Calculated properties

crystal & system & functional & remark & result \\
\hline
bare amorphous HfO$_2$ plus 10.0 HCl/nm² & recoil ejection of HCl from the surface, kick along the outward normal to the group HCl as a whole, which has no covalent bonds to the surface and whose Cl lies 1.31 Å below the highest atom, 1.19 nm² cell at 0 K, one trajectory after a recoil of 0.4014 eV & r²SCAN molecular dynamics & may be off, as the trajectory didn't conserve energy well; a learned potential made the glass & gain in potential energy (at 355.3 fs) 0.28 eV; gain in potential energy (at 434.8 fs) 0.28 eV \\
α-cristobalite SiO$_2$(101) bearing 4.9 single silanols per nm² plus 2.5 added HF per nm² & one impact of a neutral 25 eV Ar atom, incident along the normal, aimed at a point 0.1 Å from the highest Si atom, on a line that passes 0.65 Å from F 0.4 Å above the top and 0.10 Å from Si 1.1 Å below the top, slab at 0 K, depths below the host's highest atom, negative above it & r²SCAN molecular dynamics & the total energy wasn't well conserved; one trajectory, not a mean & gain in potential energy (at 562.6 fs) 5.14 eV \\
Br-passivated 2×1 Si(100) surface with each dimer atom capped by a single Br & one impact of a neutral 25 eV He atom, incident along the normal, aimed at a point 0.1 Å from the highest Si atom, on a line that passes 0.77 Å from Br 2.1 Å above the top and 0.10 Å from Si at the top, slab at 0 K, depths below the host's highest atom, negative above it & r²SCAN molecular dynamics & one trajectory, not a mean & gain in potential energy (at 144.7 fs) 4.16 eV \\
Cl-modified Mo(110) (1.2 Cl nm⁻² added to the bare surface) & recoil ejection of Cl from the surface, kick along the outward normal to the Cl atom, which has 3 Cl-Mo bonds to the surface and is outermost, 0.84 nm² cell at 0 K, one trajectory after a recoil of 4.639 eV & r²SCAN molecular dynamics & - & gain in potential energy (at 10.36 fs) 0.62 eV; gain in potential energy (at 22.64 fs) 1.66 eV; gain in potential energy (at 37.2 fs) 2.55 eV; gain in potential energy (at 51.69 fs) 3.11 eV; gain in potential energy (at 72.54 fs) 3.57 eV; gain in potential energy (at 97.24 fs) 3.82 eV \\
bare a-InGaZnO$_4$ & one impact of a neutral 15 eV Ar atom, incident along the normal, aimed at a point 0.1 Å from the highest In atom, on a line that passes 1.69 Å from O at the top and 0.10 Å from In 1.2 Å below the top, slab at 0 K, depths below the host's highest atom, negative above it & r²SCAN molecular dynamics & one trajectory, not a mean; a learned potential made the glass & gain in potential energy (at 54.1 fs) 3.62 eV; gain in potential energy (at 66.8 fs) 3.31 eV; gain in potential energy (at 79.3 fs) 3.29 eV; gain in potential energy (at 122.3 fs) 5.11 eV; gain in potential energy (at 206.3 fs) 4.75 eV \\
β-Si3N4(0001) with 6.0 NH2 and 6.0 NH per nm², then modified (added HF: 0.7 per nm²) & recoil ejection of SiF(NH2) from the surface, kick along the outward normal to the group SiF(NH2) as a whole, which has 2 Si-N bonds to the surface and whose Si lies 1.57 Å below the highest atom, 1.50 nm² cell at 0 K, one trajectory after a recoil of 13.35 eV & r²SCAN molecular dynamics & may be off, as the trajectory didn't conserve energy well & gain in potential energy (at 8.34 fs) 2.01 eV; gain in potential energy (at 17.97 fs) 4.58 eV; gain in potential energy (at 30.47 fs) 7.06 eV; gain in potential energy (at 49.58 fs) 9.45 eV; gain in potential energy (at 79.58 fs) 9.49 eV; gain in potential energy (at 126.02 fs) 7.68 eV \\
bare wurtzite ZnO(10$\bar{1}$0) & recoil ejection of Zn from the surface, kick along the outward normal to the Zn atom, which has 4 Zn-O bonds to the surface and lies 0.84 Å below the highest atom, 1.34 nm² cell at 0 K, one trajectory after a recoil of 14.72 eV & r²SCAN molecular dynamics & - & gain in potential energy (at 8.18 fs) 0.59 eV; gain in potential energy (at 16.66 fs) 1.21 eV; gain in potential energy (at 23.97 fs) 2.15 eV; gain in potential energy (at 33.31 fs) 3.60 eV; gain in potential energy (at 41.88 fs) 5.14 eV; gain in potential energy (at 53.62 fs) 7.15 eV \\
Si$_{0.5}$Ge$_{0.5}$(100)-2×1:H (one per dimer atom) + O (3.3 per nm²) & recoil ejection of SiO2 from the surface, kick along the outward normal to the group SiO2 as a whole with ligands that it shared with its neighbours, which has 1 Si-Ge, 1 Si-O and 2 O-Si bonds to the surface and whose Si lies 2.69 Å below the highest atom, 1.22 nm² cell at 0 K, one trajectory after a recoil of 16.15 eV & r²SCAN molecular dynamics & - & gain in potential energy (at 83.02 fs) 8.13 eV; gain in potential energy (at 100.85 fs) 8.67 eV; gain in potential energy (at 123.35 fs) 10.77 eV; gain in potential energy (at 157.85 fs) 10.94 eV \\
N-modified Cu(110) (11.2 N nm⁻² added to the bare surface) & recoil ejection of N from the surface, kick along the outward normal to the N atom, which has 4 N-Cu bonds to the surface and is outermost, 0.72 nm² cell at 0 K, one trajectory after a recoil of 6.331 eV & r²SCAN molecular dynamics & - & gain in potential energy (at 5.9 fs) 0.93 eV; gain in potential energy (at 12.77 fs) 2.95 eV; gain in potential energy (at 20.36 fs) 4.37 eV; gain in potential energy (at 33.13 fs) 4.90 eV; gain in potential energy (at 48.68 fs) 5.26 eV; gain in potential energy (at 65.52 fs) 5.56 eV \\
bare TiN(100) + 2.8 Cl/nm² & recoil ejection of TiCl from the surface, kick along the outward normal to the group TiCl as a whole, which has 5 Ti-N bonds to the surface and whose Ti lies 2.31 Å below the highest atom, 0.71 nm² cell at 0 K, one trajectory after a recoil of 8.573 eV & r²SCAN molecular dynamics & - & gain in potential energy (at 162.96 fs) 7.52 eV \\